Simulation summary

NbMnCo2 (Fm-3m) / DFT-r2SCAN / D(E_F) 0.48 per eV per atom
Nb3Mn3Ge2Si (P-62m) / DFT-r2SCAN / D(E_F) 0.50 per eV per atom